Calculated properties

β-Si₃N₄(0001) with NH₂ and NH coverages of 6.0 and 6.0 nm⁻², band of the antisymmetric N-H stretch of weakly hydrogen-bonded NH2 bonded to Si (6 modes per cell) at the reacting site before the step N-H* + HfBr4 → N-HfBr3* + HBr, A_cell = 1.5 nm² by r2SCAN+rVV10 → mean length of the stretching bonds 1.011 Å, Cartesian force constant between the bond's two atoms (along the bond) 41.8 eV/Å², hydrogen-bond length from H to N 2.24 Å
3C-SiC (No. 216), silicon self-interstitial (Siᵢ), 3C polytype, charge +2, spin 1, about C3v symmetry, nucleus: Si with 4 C at 1.82 to 2.01 Å and 1 Si at 2.38 Å, 2.38 Å from the atom with the most spin, mean of 3 alike by DFT-HSE06 (remark: the ground state is unsure; the cell is far too small for this state) → net spin on the atom (in its Voronoi cell) 0.035 electrons, net s spin on the atom (in its PAW sphere) 0.001 electrons, net p spin on the atom (in its PAW sphere) 0.005 electrons, net d spin on the atom (in its PAW sphere) 0.006 electrons
a parallel bilayer of H-WTe2 on ZrS2 midway between AbC AbA and AbC BcB stacking, sites lettered from the bottom, anions in capitals, strained to a common lattice by optB86b-vdW (remark: not checked against measurements; rough, as the gap is nearly or fully closed; sensitive to the choice of valence shells) → energy relative to AbC AbA stacking 26.14 meV per unit cell, interlayer spacing between the facing atomic planes 3.267 Å
(110) face of zinc-blende ZnS covered with one H₂S per outermost zinc atom, with one in three molecules dissociated into SH and H, band of the S-H stretch of hydrogen-bonded SH2 bonded to Zn (the lower in wavenumber of 2 such; one mode per cell) at the reacting site before the step S-H* + HfCl4 → S-HfCl3* + HCl, A_cell = 1.2 nm² by r2SCAN+rVV10 → mean length of the stretching bonds 1.390 Å, Cartesian force constant between the bond's two atoms (along the bond) 16.7 eV/Å², hydrogen-bond length from H to S 2.25 Å
fluorinated bixbyite In2O3(111), with 3.4 bridging F per nm², recoil ejection of O from the surface, kick along the outward normal to the O atom, which has 3 O-In bonds to the surface and lies 0.63 Å below the highest atom, 1.78 nm² cell at 0 K by PBEsol on r2SCAN geometries (remark: not checked against measurements) → frozen-atom removal energy (to take neutral O far away with every atom frozen) 6.35 eV
rhombohedral LaAlO₃, zinc incorporated on the aluminum sublattice (Zn_Al), most stable geometry for each charge state by DD-r2SCAN (remark: rough, as the host's stress is far from linear; not checked against measurements) → relaxation volume (charge 0) 8.8 Å³
an extra Ru atom in amorphous GeO2, mean over cells' lowest sites by DFT-r2SCAN (remark: not checked against measurements; a learned potential made the glass) → transition level above valence band (+3/+2) 0.72 eV, transition level above valence band (+2/+1) 1.57 eV, transition level above valence band (+1/0) 2.46 eV, transition level above valence band (0/-1) 3.20 eV
Rh (No. 225), surface step with line direction [001] on the (110) plane, no reconstruction, monolayer-high, from the (430) vicinal surface with 9.3 Å wide terraces by DFT-PBEsol (remark: rough, as it depends on the slab's thickness; such dipoles came out smaller than the few measured ones) → step dipole moment per period (positive if it lowers the work function) 0.022 D